First-principles data

* C (space group Fd-3m), Zn on C's site: DD-RSH-CAM nearest-neighbour distance d<sub>NN</sub> of Zn (neighbour: C), charge +1 1.82 angstrom, off-centre displacement of the Zn atom at charge +1 0.00 angstrom, nearest-neighbour distance d<sub>NN</sub> of Zn (neighbour: C), charge 0 1.78 angstrom, off-centre displacement of the Zn atom at charge 0 0.05 angstrom, nearest-neighbour distance d<sub>NN</sub> of Zn (neighbour: C), charge -1 1.78 angstrom, off-centre displacement of the Zn atom at charge -1 0.04 angstrom